| compound | symmetry | case | functional | electronic DOS in a window of about ±0.4 eV centered on the Fermi energy [states/eV per atom] |
|---|---|---|---|---|
| Sb4SeS | Pc | - | DFT-PBEsol | 0.474 |
| intermetallic Hf3V2Al3 | P63/mcm | in the unit cell of Hf3Nb2Al3 | DFT-PBEsol | 0.952 |